First-principles data

| Crystal | Space group | Case | Theory | Volume per atom [A^3/atom] |
|---|---|---|---|---|
| CoV | Pm-3m | +1% uniaxial strain along [110] | LAK | 12.8 |